{"formula": "chlorine-passivated Si0.5Ge0.5(100)-(2×1) surface with a single Cl on every dimer atom", "case": "reaction Si3H8 → SiH(SiH3)2* + H*, in-plane cell area 1.22 nm²", "xc": "r2SCAN+rVV10", "remark": "one random arrangement of the alloy", "Si-Si separation at the saddle point (bond formed in the reaction) [angstrom]": 2.67, "dTS(H–Ge) of the bond formed in the reaction [angstrom]": 2.12, "dTS(Si–H) of the bond cleaved in the reaction [angstrom]": 1.81, "lower bound on the imaginary frequency along the reaction coordinate at the transition state [1/cm]": 750}